Calculated properties

Crystal  Space group  Functional  Volume [Å^3/atom]
MoZrSe2Te2  P2/m, no. 10  rVV10  26